Simulation summary

Compound, System, experiment, Method, Work function [eV]
orthorhombic Ni2Si (001), terminated by Ni over Si, Ni2Si (Pnma): work function 4.94 eV, DFT-r2SCAN, 4.68